Calculated properties

a-SiO2 (4.1 OH/nm²), reaction O-H* + SiMe3(NEt2) → O-SiMe3* + HNEt2 (SiMe3(NEt2) = (diethylamino)trimethylsilane), 1.45 nm² supercell, gas pressure 10 Pa by transition-state theory on rev-vdW-DF2//r²SCAN+rVV10 (remark: this method missed its lab check on sticking probabilities; one patch of a glass that a learned potential made; the adsorbed and transition states count from slightly different forms of the surface; the reference surface relaxed to a lower form; the slab has a lower form) → Arrhenius activation energy of the reaction from the adsorbed state (250 °C) 0.49 eV, log10 of the rate constant of the reaction from the adsorbed state in s⁻¹ (250 °C) 6.9
bare Ru(0001), reaction SiMe3(NHSiMe3) → C6H18NSi2* + H* (by C-H scission; SiMe3(NHSiMe3) = hexamethyldisilazane), 1.01 nm² cell, gas at 10 Pa by transition-state theory on rev-vdW-DF2//r²SCAN+rVV10 (remark: this method missed its lab check on sticking probabilities; with estimated vibrations) → Arrhenius activation energy of the reaction from the adsorbed state (250 °C) 0.28 eV, log10 of the rate constant of the reaction from the adsorbed state in s⁻¹ (250 °C) 7.9, log10 of the reverse rate constant in s⁻¹ (250 °C) 0.3, log10 of the reaction probability per collision (250 °C) -2.6